AlNaPH (P6₃mc), neutral interstitial oxygen, 72 atoms/cell | HSE06 | calculated widest gap near the Fermi level 3.255 eV | calculated gap between filled and empty levels 3.255 eV